Relaxed structures from a DFT study of a free-standing (100) film of 6 cation layers cut from polar orthorhombic (Pca21) ZrO2; polar axis c, 1×2 cell, bare, doped with 1 Ba for Zr and 1 O vacancy per 51 Å² cell

They can include metastable forms, forms that only their symmetry keeps from distorting, and reference structures, such as a clean host or a free molecule. Many lattices were held, and may come from another functional. Learned potentials proposed many of the starting structures, and made any amorphous part.

A film (1 Ba, 47 O and 23 Zr atoms), relaxed in r2SCAN+rVV10:
71
Lattice="5.0622 0 0 0 10.1693 0 0 0 29.3" pbc="T T F"
O 2.516 2.509 7.031
O 2.513 7.583 7.004
O 0.03 0.106 7.176
O 0.027 5.18 7.174
Zr 1.32 8.867 7.943
Zr 1.313 3.786 7.961
Zr 3.78 1.296 8.104
Zr 3.774 6.382 8.089
O 4.894 2.818 8.845
O 4.886 7.906 8.814
O 2.455 5.067 9.047
O 2.457 10.148 9.034
O 2.452 2.534 9.642
O 2.448 7.618 9.603
O 4.864 0.347 9.898
O 4.865 5.429 9.894
Zr 3.763 3.801 10.571
Zr 3.758 8.88 10.555
Zr 1.329 1.273 10.831
Zr 1.348 6.353 10.812
O 0.289 2.965 11.495
O 0.304 8.046 11.455
O 2.699 5.079 11.82
O 2.684 10.164 11.803
O 2.692 2.543 12.249
O 2.714 7.626 12.182
O 0.293 0.447 12.59
O 0.316 5.529 12.58
Zr 1.347 3.795 13.224
Zr 1.368 8.884 13.188
Zr 3.744 1.261 13.514
Zr 3.752 6.347 13.472
O 4.789 2.999 14.144
O 4.782 8.096 14.083
O 2.4 5.078 14.512
O 2.396 10.164 14.499
O 2.391 7.63 14.775
O 2.391 2.538 14.907
O 4.78 5.536 15.22
O 4.78 0.489 15.259
Zr 3.741 8.884 15.828
Zr 3.755 3.796 15.885
Zr 1.391 6.328 16.075
Zr 1.314 1.284 16.215
O 0.349 8.074 16.682
O 0.302 3.034 16.84
O 2.662 10.151 17.139
O 2.704 5.071 17.19
O 2.787 7.587 17.388
O 2.694 2.552 17.64
O 0.337 5.623 17.799
O 0.221 0.336 17.873
Zr 1.326 8.749 18.428
Zr 1.354 4.023 18.581
Zr 3.677 1.139 18.767
Zr 3.764 6.35 18.853
O 0.083 2.596 19.484
O 4.784 8.018 19.501
O 2.246 10.138 19.68
O 2.73 4.887 19.864
O 2.294 7.561 19.959
O 0.135 5.145 20.236
O 2.662 2.351 20.426
O 4.632 0.302 20.664
Zr 4.177 3.59 20.913
Zr 3.47 8.836 21.104
Zr 1.249 1.141 21.295
Ba 1.242 6.525 22.064
O 0.317 2.745 22.247
O 3.918 7.37 22.296
O 2.072 9.825 22.285

A film (1 Ba, 47 O and 23 Zr atoms), relaxed in r2SCAN+rVV10:
71
Lattice="5.0622 0 0 0 10.1693 0 0 0 29.3" pbc="T T F"
O 2.497 2.498 6.998
O 2.498 7.594 7.028
O 0.012 0.096 7.171
O 0.013 5.192 7.17
Zr 1.304 3.784 7.935
Zr 1.296 8.872 7.96
Zr 3.758 1.298 8.084
Zr 3.763 6.382 8.099
O 4.871 2.823 8.807
O 4.875 7.904 8.841
O 2.443 5.062 9.027
O 2.442 10.152 9.045
O 2.432 2.533 9.6
O 2.434 7.618 9.642
O 4.852 0.344 9.89
O 4.848 5.433 9.895
Zr 3.742 3.796 10.55
Zr 3.747 8.886 10.568
Zr 1.333 1.268 10.81
Zr 1.312 6.358 10.833
O 0.288 2.961 11.451
O 0.271 8.049 11.494
O 2.668 5.077 11.802
O 2.683 10.162 11.819
O 2.698 2.539 12.182
O 2.673 7.625 12.251
O 0.3 0.445 12.58
O 0.276 5.53 12.591
Zr 1.351 3.798 13.188
Zr 1.33 8.88 13.226
Zr 3.736 1.262 13.474
Zr 3.726 6.344 13.516
O 4.766 3.011 14.084
O 4.773 8.081 14.144
O 2.379 5.077 14.501
O 2.385 10.16 14.513
O 2.376 2.543 14.779
O 2.375 7.62 14.911
O 4.767 0.449 15.222
O 4.763 5.573 15.264
Zr 3.726 3.797 15.834
Zr 3.741 8.879 15.885
Zr 1.377 1.24 16.081
Zr 1.299 6.365 16.219
O 0.334 2.987 16.685
O 0.286 8.116 16.842
O 2.646 5.062 17.144
O 2.689 10.151 17.193
O 2.772 2.498 17.395
O 2.677 7.631 17.647
O 0.321 0.535 17.803
O 0.206 5.417 17.88
Zr 1.31 3.66 18.435
Zr 1.337 9.103 18.582
Zr 3.662 6.219 18.776
Zr 3.748 1.26 18.862
O 4.768 2.929 19.507
O 0.068 7.677 19.49
O 2.231 5.048 19.687
O 2.713 9.963 19.868
O 2.279 2.47 19.966
O 0.118 0.058 20.242
O 2.65 7.428 20.436
O 4.618 5.381 20.673
Zr 4.163 8.67 20.919
Zr 3.456 3.746 21.11
Zr 1.236 6.22 21.305
Ba 1.227 1.435 22.071
O 3.904 2.279 22.302
O 2.059 4.734 22.293
O 0.303 7.826 22.254

A film (1 Ba, 47 O and 23 Zr atoms), relaxed in r2SCAN+rVV10:
71
Lattice="5.0622 0 0 0 10.1693 0 0 0 29.5" pbc="T T F"
O 0.803 5.042 7.033
O 0.814 10.139 7.013
O 3.176 2.479 7.23
O 3.181 7.558 7.191
Zr 4.637 1.22 7.938
Zr 4.622 6.304 7.938
Zr 1.978 3.795 8.146
Zr 1.987 8.877 8.109
O 3.381 5.068 8.819
O 3.392 10.145 8.795
O 0.483 7.755 9.047
O 0.467 2.668 9.083
O 0.767 0.142 9.645
O 0.758 5.222 9.662
O 2.899 7.896 9.925
O 2.875 2.828 9.98
Zr 4.386 4.085 10.587
Zr 4.383 9.173 10.561
Zr 1.628 1.551 10.9
Zr 1.652 6.64 10.873
O 3.114 0.264 11.494
O 3.114 5.342 11.501
O 0.122 7.71 11.819
O 0.101 2.627 11.87
O 0.466 0.074 12.261
O 0.475 5.157 12.313
O 2.546 7.561 12.627
O 2.515 2.448 12.706
Zr 4.028 6.259 13.25
Zr 4.044 1.167 13.252
Zr 1.267 3.726 13.625
Zr 1.244 8.796 13.56
O 2.768 5.008 14.216
O 2.712 10.126 14.208
O 4.783 7.741 14.498
O 4.813 2.628 14.588
O 0.095 0.099 14.899
O 0.137 5.189 14.982
O 2.167 7.841 15.269
O 2.166 2.832 15.44
Zr 3.636 9.139 15.872
Zr 3.701 4.12 15.987
Zr 0.863 1.549 16.27
Zr 0.985 6.577 16.302
O 2.173 0.053 17.009
O 2.482 5.35 16.965
O 4.572 7.74 17.131
O 4.421 2.644 17.283
O 4.659 0.127 17.424
O 4.893 5.171 17.72
O 2.018 7.608 17.935
O 1.701 2.317 18.137
Zr 0.813 9.105 18.585
Zr 3.335 1.155 18.68
Zr 3.445 6.408 18.705
Zr 0.465 3.637 19.054
O 1.983 5.065 19.597
O 4.869 7.654 19.651
O 2.23 9.99 19.75
O 3.918 2.691 19.906
O 4.746 0.101 19.988
O 4.494 5.204 20.451
O 2.493 7.39 20.578
O 1.342 2.866 20.856
Zr 2.837 4.1 21.13
Zr 3.63 8.985 21.13
Zr 0.828 6.566 21.281
O 0.091 8.113 22.247
Ba 0.829 0.86 22.294
O 1.878 5.256 22.417
O 3.214 0.128 22.487

A film (1 Ba, 47 O and 23 Zr atoms), relaxed in r2SCAN+rVV10:
71
Lattice="5.0622 0 0 0 10.1693 0 0 0 29.7" pbc="T T F"
O 2.396 2.441 7.02
O 2.406 7.537 7.039
O 4.973 0.038 7.187
O 4.979 5.132 7.186
Zr 1.2 3.724 7.959
Zr 1.201 8.813 7.97
Zr 3.658 1.239 8.103
Zr 3.667 6.324 8.113
O 4.766 2.764 8.836
O 4.786 7.84 8.861
O 2.347 5.003 9.04
O 2.343 10.092 9.053
O 2.319 2.478 9.623
O 2.343 7.558 9.653
O 4.75 0.286 9.908
O 4.754 5.367 9.912
Zr 3.63 3.742 10.57
Zr 3.651 8.827 10.586
Zr 1.222 1.212 10.833
Zr 1.21 6.308 10.844
O 0.16 2.894 11.497
O 0.19 8.004 11.51
O 2.552 5.022 11.815
O 2.571 10.106 11.817
O 2.585 2.49 12.202
O 2.602 7.572 12.265
O 0.186 0.388 12.612
O 0.161 5.478 12.602
Zr 1.225 3.752 13.207
Zr 1.259 8.83 13.237
Zr 3.641 1.242 13.496
Zr 3.632 6.289 13.55
O 4.656 2.968 14.161
O 4.703 8.016 14.174
O 2.276 5.037 14.514
O 2.3 10.129 14.493
O 2.216 2.516 14.77
O 2.273 7.579 14.916
O 4.674 0.385 15.278
O 4.701 5.518 15.307
Zr 3.522 3.817 15.878
Zr 3.668 8.811 15.856
Zr 1.251 1.249 16.089
Zr 1.199 6.359 16.306
O 4.914 2.687 16.879
O 0.19 8.16 16.967
O 2.657 0.004 17.085
O 2.667 5.209 17.197
O 2.451 2.563 17.283
O 2.614 7.724 17.618
O 0.182 5.617 17.979
O 0.501 0.568 18.089
Zr 3.737 1.374 18.264
Zr 3.665 6.452 18.765
Zr 1.424 9.022 18.767
Ba 1.012 3.595 19.085
O 3.054 10.13 19.623
O 0.112 7.678 19.707
O 3.53 2.477 20.028
O 2.667 5.211 20.064
O 2.639 7.78 20.375
O 0.656 10.158 20.678
O 0.145 4.939 21.196
Zr 2.247 1.113 21.265
Zr 4.228 8.882 21.271
Zr 1.337 6.539 21.465
Zr 3.395 4.231 21.672
O 2.027 2.827 22.184
O 3.248 0.005 22.434
O 0.189 7.757 22.476
O 2.641 5.703 22.68

A film (1 Ba, 47 O and 23 Zr atoms), relaxed in r2SCAN+rVV10:
71
Lattice="5.0622 0 0 0 10.1693 0 0 0 29.5" pbc="T T F"
O 2.615 2.483 6.978
O 2.484 7.462 7.079
O 0.023 0.027 7.327
O 5.044 5.097 7.288
Zr 1.372 3.733 7.941
Zr 1.307 8.746 8.031
Zr 3.771 1.277 8.141
Zr 3.755 6.325 8.217
O 0.045 2.626 8.922
O 4.788 7.925 8.934
O 2.383 10.152 9.027
O 2.402 5.032 9.105
O 2.573 2.55 9.513
O 2.332 7.593 9.675
O 4.807 5.428 10.024
O 4.632 0.408 10.328
Zr 1.338 1.418 10.656
Zr 3.695 3.8 10.697
Zr 3.614 8.828 10.679
Zr 1.252 6.368 10.982
O 0.156 2.878 11.599
O 0.208 8.074 11.585
O 2.125 10.031 11.785
O 2.688 5.085 11.942
O 2.503 2.556 12.047
O 2.723 7.571 12.29
O 0.354 5.637 12.742
Ba 3.999 1.081 13.33
Zr 1.38 3.795 13.351
Zr 1.407 8.684 13.421
Zr 3.744 6.294 13.689
O 4.701 3.39 14.19
O 4.651 8.255 14.159
O 2.325 5.087 14.659
O 2.056 10.087 14.667
O 2.254 2.555 14.939
O 2.351 7.558 14.958
O 4.674 5.724 15.459
O 4.648 0.48 15.63
Zr 3.677 3.753 15.964
Zr 3.706 8.884 16.054
Zr 1.322 1.215 16.303
Zr 1.324 6.308 16.362
O 0.261 3.015 16.886
O 0.284 8.094 16.906
O 2.683 5.029 17.3
O 2.649 10.107 17.336
O 2.647 2.479 17.664
O 2.644 7.572 17.691
O 0.305 0.444 18.134
O 0.287 5.51 18.066
Zr 1.296 3.758 18.667
Zr 1.301 8.875 18.715
Zr 3.714 1.225 18.956
Zr 3.712 6.295 18.962
O 4.783 2.9 19.59
O 4.792 7.963 19.598
O 2.382 5.034 19.889
O 2.422 10.116 19.923
O 2.393 2.481 20.454
O 2.401 7.567 20.47
O 4.845 0.253 20.723
O 4.812 5.355 20.699
Zr 3.721 3.804 21.404
Zr 3.728 8.889 21.424
Zr 1.282 1.2 21.582
Zr 1.268 6.282 21.565
O 5.046 2.621 22.322
O 5.053 7.696 22.334
O 2.459 4.998 22.499
O 2.474 10.09 22.522

A film (1 Ba, 47 O and 23 Zr atoms), relaxed in r2SCAN+rVV10:
71
Lattice="5.0622 0 0 0 10.1693 0 0 0 29.5" pbc="T T F"
O 2.489 2.496 7.048
O 2.472 7.6 6.995
O 0.035 0.174 7.202
O 0.014 5.192 7.201
Zr 1.305 8.902 7.94
Zr 1.288 3.779 7.965
Zr 3.755 1.305 8.148
Zr 3.739 6.412 8.082
O 4.845 7.955 8.716
O 4.819 2.886 8.846
O 2.422 5.062 9.069
O 2.447 10.136 9.092
O 2.478 7.589 9.612
O 2.395 2.534 9.659
O 4.84 0.422 9.947
O 4.799 5.514 9.933
Zr 3.72 3.82 10.535
Zr 3.737 8.9 10.584
Zr 1.315 6.382 10.785
Zr 1.326 1.27 10.912
O 0.408 8.124 11.229
O 0.335 3.193 11.453
O 2.749 0.072 11.891
O 2.686 5.081 11.893
O 2.687 2.605 12.276
O 3.061 7.641 12.281
O 0.28 0.838 12.659
O 0.397 5.754 12.714
Zr 1.281 3.806 13.218
Zr 3.638 1.29 13.537
Zr 3.645 6.187 13.468
Ba 1.04 8.734 13.538
O 4.68 3.112 14.151
O 2.326 5.068 14.614
O 2.505 0.055 14.857
O 2.322 2.581 14.952
O 2.93 7.531 15.083
O 4.871 0.384 15.258
O 4.841 5.565 15.304
Zr 3.757 3.845 15.894
Zr 1.334 1.272 16.225
Zr 1.449 6.316 16.224
Zr 3.709 9.08 16.205
O 0.434 8.101 16.577
O 0.229 2.964 16.871
O 2.739 5.07 17.272
O 2.529 0.03 17.409
O 2.612 2.513 17.73
O 2.674 7.621 17.754
O 0.034 0.225 17.898
O 0.319 5.54 17.958
Zr 1.251 3.806 18.619
Zr 1.251 8.861 18.641
Zr 3.713 6.24 18.927
Zr 3.655 1.203 18.979
O 4.818 7.89 19.531
O 4.88 2.769 19.583
O 2.446 4.926 19.875
O 2.357 10.038 19.909
O 2.459 7.452 20.491
O 2.497 2.359 20.555
O 4.903 5.241 20.601
O 4.838 0.181 20.651
Zr 3.788 3.724 21.402
Zr 3.75 8.803 21.392
Zr 1.318 6.183 21.549
Zr 1.295 1.097 21.573
O 0.043 2.539 22.33
O 0.02 7.6 22.282
O 2.542 4.929 22.489
O 2.496 9.978 22.505

A film (1 Ba, 47 O and 23 Zr atoms), relaxed in r2SCAN+rVV10:
71
Lattice="5.0622 0 0 0 10.1693 0 0 0 29.5" pbc="T T F"
O 4.966 0.289 7.006
O 4.967 5.221 7.007
O 2.357 2.617 7.062
O 2.696 8.029 7.108
Zr 1.157 3.984 7.948
Zr 1.233 9.223 7.874
Zr 3.679 1.442 8.047
Zr 3.81 6.588 8.007
O 0.36 7.645 8.592
O 4.836 2.855 8.866
O 2.436 5.268 8.895
O 2.44 0.131 9.108
O 4.944 0.321 9.628
O 2.382 2.716 9.679
O 4.94 5.363 9.657
O 2.996 7.626 9.84
Zr 1.273 6.608 10.437
Zr 3.678 3.998 10.507
Zr 1.17 1.427 10.759
Zr 3.778 9.23 10.786
O 0.577 8.317 11.066
O 0.213 3.21 11.455
O 2.681 5.429 11.727
O 2.495 0.339 11.848
O 4.969 0.653 12.287
O 2.635 2.887 12.36
O 0.321 5.872 12.393
O 3.501 8.158 12.632
Zr 1.194 4.094 13.113
Zr 3.672 6.369 13.36
Zr 3.595 1.434 13.505
Ba 1.063 8.826 13.454
O 4.845 3.069 14.131
O 2.393 5.161 14.488
O 2.497 0.178 14.767
O 4.936 5.636 14.978
O 4.908 0.411 15.111
O 2.477 2.662 15.146
O 2.855 7.569 15.149
Zr 3.874 4.022 15.808
Zr 3.73 9.202 16.095
Zr 1.334 1.336 16.198
Zr 1.463 6.354 16.162
O 0.319 8.04 16.522
O 0.045 2.842 16.856
O 2.568 4.925 17.186
O 2.398 10.079 17.325
O 0.056 5.362 17.676
O 4.921 0.111 17.773
O 2.454 7.435 17.827
O 2.307 2.31 17.954
Zr 1.009 3.747 18.594
Zr 1.067 8.794 18.567
Zr 3.573 6.069 18.875
Zr 3.512 1.034 18.981
O 4.783 7.636 19.462
O 4.797 2.53 19.572
O 2.396 4.666 19.815
O 2.323 9.766 19.877
O 4.919 4.962 20.413
O 2.497 7.144 20.557
O 4.85 10.071 20.552
O 2.528 2.04 20.714
Zr 3.802 3.458 21.374
Zr 3.752 8.533 21.355
Zr 1.303 5.891 21.504
Zr 1.273 0.793 21.598
O 0.018 7.312 22.23
O 0.047 2.28 22.319
O 2.558 4.672 22.446
O 2.502 9.671 22.494
